DFT results

1. reaction Ir(C2H4)2(acac)* → Ir(CH3C(O)CC(CH3)O)(C2H4)2* + H* on Ir(211) precovered with 2.2 B per nm², 1.82 nm² cell, acac: acetylacetonate: harmonic transition-state theory on RPBE//rev-vdW-DF2 (remark: may be too fast, as any rise to the separated fragments isn't counted) log10 of the reactive sticking coefficient at 300 °C -8.7
2. clean (0001) surface of ruthenium, band of the C-H stretch of CH2 bonded to three Ru (the higher in wavenumber of 2 such; one mode per cell) at the reacting site after the step Me* → CH2* + H* (earlier: Me is adsorbed alone), 1.0 nm² supercell: DFT-PBEsol (remark: such values missed their lab check in r2SCAN+rVV10; the product may have lower forms) vibrational frequency in the harmonic approximation 2973 cm⁻¹
3. rhodium (100) surface with adsorbed CO, 1.16 nm² surface supercell: RPBE//rev-vdW-DF2 mean adsorption energy per adsorbate at 0.9 per nm² (negative values mean binding) -1.66 eV, mean adsorption energy per adsorbate at 3.4 per nm² (negative values mean binding) -1.64 eV, mean adsorption energy per adsorbate at 5.2 per nm² (negative values mean binding) -1.62 eV, mean adsorption energy per adsorbate at 6.9 per nm² (negative values mean binding) -1.59 eV, mean adsorption energy per adsorbate at 8.6 per nm² (negative values mean binding) -1.50 eV, mean adsorption energy per adsorbate at 10.3 per nm² (negative values mean binding) -1.44 eV
4. an extra Hf atom in amorphous Ta4N, relaxed from the largest voids, mean over sites: DFT-r2SCAN (remark: a learned potential made the glass) Bader partial charge of hafnium at rest, not at the saddle point 1.00 e, Hf Bader volume at the local minimum 14.5 Å3, μ(Hf) at the equilibrium site 0 μ_B, separation of the hafnium atom from its closest neighbor in the relaxed state 2.31 Å